Simulation summary

compound & symmetry & case & method & remark & full width at half maximum of the emission band at 300 K for hole capture at charge 0 [eV] \\
\hline
KO$_2$Sc & R$\bar{3}$m & native K interstitial & r²SCAN with HSE06 band edges & further charges may be stable & 0.62 \\